Computed values

PBEsol+DMFT run on Co₃Si (Cmcm, No. 63), (010) surface, 11.0 Å thick film finished: largest lasting moment of a d shell in the paramagnet = 1.677 μB, largest instantaneous moment of a d shell = 1.878 μB
optPBE-vdW run on Mg₂ZnO₃ (P2/m, No. 10) finished: bulk modulus = 157 GPa
v2-sregTM run on SrNiSiN (P4/nmm), (100) surface, 3.7 Å film finished: density of states within about 0.2 eV of the Fermi level = 0.283 states/eV per atom
HSE06 run on Zr₃Au₂Zn₄, thin film exposing the (001) face, film thickness ca. 14 Å, Miller–Bravais indices {10-11} in the hexagonal parent, Mg substitution at the outermost Zn positions finished: density of states within about 0.2 eV of the Fermi level = 0.465 states/eV per atom